NbMoSi4C6 (space group P3m1); r2SCAN; density 4.526 g/cm³; mean distance to the nearest neighbour 1.920 Å; lattice constant a 3.127 Å; lattice constant c 16.18 Å; mean distance from the Nb site to its 4 nearest neighbours 2.078 Å
Hf3S4Se2 (space group Cm); r²SCAN+D3(BJ); density 6.487 g/cm³; mean distance to the nearest neighbour 2.564 Å; lattice constant a 19.05 Å; lattice constant b 3.673 Å; lattice constant c 6.010 Å; β of the conventional cell 90.11 °